DFT results

Task: estimate the DFT-PBEsol result for the close-packed step with a triangular microfacet (type B) between (111) terraces of Co (cobalt) (Fm-3m, cubic) (unreconstructed, one layer high, from the vicinal (221) surface with terraces 7.1 Å wide) (remark: such dipoles came out smaller than the few measured ones).
Answer: step dipole per period along the edge (positive values lower the work function) 0.220 D

Q: What does DFT-HSE06 give for the Be_B–Mg_B complex in zinc-blende boron nitride (in its lowest form at each charge) (remark: not checked against measurements)?
A: The minimum principal component of the elastic dipole tensor for q = 0 (positive = expansive) is 23.9 eV, the intermediate eigenvalue of the elastic dipole tensor in charge state 0 (positive for lattice expansion) is 32.0 eV and the largest principal value of the elastic dipole tensor in charge state 0 (positive for lattice expansion) is 36.5 eV.

Q: What does DFT-r2SCAN give for an In atom (bonded to 6 O; 3.25 Å from the defect) at an O vacancy holding one H (charge -1; as H on metal; the missing O was bonded to 1 In and 3 Ga; nearest metals Ga at 1.7 Å, Ga at 1.9 Å, Ga at 2.2 Å, In at 2.5 Å and Ga at 3.4 Å) in non-crystalline In-Ga oxide of metal composition In:Ga = 1:2 (remark: not checked against measurements; a learned potential made the glass; it may ionize in a larger cell; metals trap two of the electrons, and in HSE06 such forms are almost never as stable as charge +1; without the cell's charged background, about 0.2 eV higher per unit of positive charge; with the core hole its sign may differ)?
A: The In 1s binding energy shift without final-state effects, relative to the In average in the defect-free film is -0.08 eV and the In 1s binding energy shift in the initial-state approximation, relative to the same atom without the defect is 0.14 eV.

Q: What does harmonic transition-state theory on RPBE//rev-vdW-DF2 give for the reaction ZrCpCl3* → Zr(cyclo[CCHCHCHCH])Cl3* + H* on Si-terminated ZrSi2(021) (axes c < a < b) (remark: the barrier may be too low, as DFT didn't follow the whole path; the reactant is unbound in this method, so this means little)?
A: The base-10 logarithm of the forward reaction rate constant in s⁻¹ at 200 °C is 0.1, the base-10 logarithm of the forward reaction rate constant in s⁻¹ at 300 °C is 2.3 and the base-10 logarithm of the forward reaction rate constant in s⁻¹ at 400 °C is 3.8.